Calculations on SrGeTe2 in No. 166 with DFT (PBEsol) yield a hole effective mass m_h* harmonically averaged over directions of 0.477 m_0, a Voigt–Reuss–Hill shear modulus of 27.01 GPa, a Young's modulus E in the Hill approximation of 67.25 GPa, an elastic stiffness constant C11 of 75.80 GPa and an elastic stiffness constant C12 of 18.05 GPa. Calculations on Rb2HgGeSe4 in I-4 with r2SCAN+D3(BJ) yield a hole effective mass m_h* harmonically averaged over directions of 0.775 m_0. With r2SCAN+D3(BJ)-ATM, we obtain for RbCa2TaO5 in Immm (remark: doubtful) a hole effective mass m_h* harmonically averaged over directions of 2.128 m_0. With DFT (r2SCAN), we obtain for NaZnP in No. 187 a hole effective mass m_h* harmonically averaged over directions of 0.275 m_0. Calculations on Ba2Mg3CdSb4 in No. 21 with DFT (r2SCAN) yield a hole effective mass m_h* harmonically averaged over directions of 0.298 m_0, a max. Γ phonon freq. (computed cell) of 286.6 cm-1 and a formation energy referenced to the I4/mmm phases of BaMg2Sb2 and BaCd2Sb2 of -4.546 meV/atom. With HISS, we obtain for Cu2MnSiSe2Te2 in Fmm2 a hole effective mass m_h* harmonically averaged over directions of 0.332 m_0 and a largest on-site spin moment of 4.628 Bohr magnetons. Calculations on Ag2LiRhH6 in No. 225 with vdW-DF3-opt1 yield a hole effective mass m_h* harmonically averaged over directions of 1.060 m_0, a Voigt–Reuss–Hill shear modulus of 16.33 GPa, a Young's modulus E in the Hill approximation of 45.77 GPa, an elastic stiffness constant C11 of 105.8 GPa, an elastic stiffness constant C12 of 63.25 GPa and an elastic stiffness constant C44 of 13.66 GPa. Calculations on CsRbCaFI3 in No. 44 with MS-B86bl yield a hole effective mass m_h* harmonically averaged over directions of 1.309 m_0. With DFT (LDA), we obtain for KPbIrH6 in F-43m (remark: doubtful) a hole effective mass m_h* harmonically averaged over directions of 0.995 m_0. With LDA+SOC, we obtain for Cs2AgIrCl6 in No. 164 a hole effective mass m_h* harmonically averaged over directions of 4.518 m_0. With TM, we obtain for Cs2AcLaS4 in P2/m (remark: doubtful) a hole effective mass m_h* harmonically averaged over directions of 0.800 m_0. Calculations on CuAgSi2N2O2 in No. 6 with TASK yield a hole effective mass m_h* harmonically averaged over directions of 0.731 m_0. Calculations on GaAl2BN4 in No. 6 with hybrid DFT (HSE06) (remark: doubtful) yield a hole effective mass m_h* harmonically averaged over directions of 0.737 m_0. With rVV10, we obtain for Sr2SnPbBr8 in No. 12 a hole effective mass m_h* harmonically averaged over directions of 0.982 m_0, a Voigt–Reuss–Hill shear modulus of 7.73 GPa, a Young's modulus E in the Hill approximation of 20.21 GPa, a max. Γ phonon freq. (computed cell) of 159.8 cm-1, a formation energy referenced to the P2/m phases of SrSnBr4 and SrPbBr4 of 0.063 meV/atom and a Poisson's ratio from the Hill-averaged bulk and shear moduli of 0.308. Calculations on Ba2HfPtO6 in No. 225 with DFT (r2SCAN) (remark: doubtful) yield a hole effective mass m_h* harmonically averaged over directions of 1.973 m_0. Calculations on CuAgAl2O4 in P-6m2 (1 + 1 superlattice) with LAK (remark: doubtful) yield a hole effective mass m_h* harmonically averaged over directions of 6.275 m_0. With DFT (r2SCAN), we obtain for LaLu3S4TeSe in P1 (remark: doubtful) a hole effective mass m_h* harmonically averaged over directions of 0.877 m_0. With AM05, we obtain for RbKBr2F2 in No. 63 a hole effective mass m_h* harmonically averaged over directions of 2.154 m_0. With DFT (PBEsol), we obtain for yttrium tantalate in No. 119 a hole effective mass m_h* harmonically averaged over directions of 2.900 m_0. With rVV10, we obtain for I4BrF3 in No. 44 a hole effective mass m_h* harmonically averaged over directions of 1.055 m_0, a Voigt–Reuss–Hill shear modulus of 4.47 GPa, a Young's modulus E in the Hill approximation of 12.05 GPa, a max. Γ phonon freq. (computed cell) of 392.5 cm-1, a formation energy referenced to the Cmcm phases of IBr and IF of -12.62 meV/atom and a Poisson's ratio from the Hill-averaged bulk and shear moduli of 0.347. With DFT (PBEsol), we obtain for Cu2InGaO4 in Pmma (remark: doubtful) a hole effective mass m_h* harmonically averaged over directions of 2.817 m_0. With DFT (r2SCAN), we obtain for ordered Mg0.5Hg0.5S in No. 160 a hole effective mass m_h* harmonically averaged over directions of 0.353 m_0 and an energy difference ΔE with respect to the P-4m2 phase of 3.49 meV/atom. With GLLB-SC, we obtain for SrGeN2 in No. 122 a hole effective mass m_h* harmonically averaged over directions of 1.082 m_0. With DFT (r2SCAN), we obtain for PB3O6 in No. 5 (remark: doubtful) a hole effective mass m_h* harmonically averaged over directions of 4.788 m_0. Calculations on SnSi2Ge2O9 in No. 5 with DFT (r2SCAN) (remark: doubtful) yield a hole effective mass m_h* harmonically averaged over directions of 3.175 m_0. Calculations on GaAl4N5 in R3m with mTASK yield a hole effective mass m_h* harmonically averaged over directions of 0.653 m_0. Calculations on InAu2AsSe4 in P1 with HLE17 yield a hole effective mass m_h* harmonically averaged over directions of 0.798 m_0. Calculations on Cu4ZrS4 in No. 121 with DFT (PBEsol) yield a hole effective mass m_h* harmonically averaged over directions of 1.629 m_0, a Voigt–Reuss–Hill shear modulus of 37.39 GPa, a Young's modulus E in the Hill approximation of 98.28 GPa, an elastic stiffness constant C11 of 142.1 GPa and an elastic stiffness constant C12 of 56.25 GPa. Calculations on ZnSiPSb in Cc with DFT (r2SCAN) yield a hole effective mass m_h* harmonically averaged over directions of 0.198 m_0 and a max. Γ phonon freq. (computed cell) of 457.4 cm-1. With MS1, we obtain for Cs4Ag2PAs in No. 38 a hole effective mass m_h* harmonically averaged over directions of 1.282 m_0. Calculations on MnHfCl6 in No. 148 with hybrid DFT (HSE06) yield a hole effective mass m_h* harmonically averaged over directions of 1.314 m_0 and a largest on-site spin moment of 4.639 Bohr magnetons. Calculations on Mg2HgZnSe4 in No. 121 with DFT (r2SCAN) yield a hole effective mass m_h* harmonically averaged over directions of 0.365 m_0.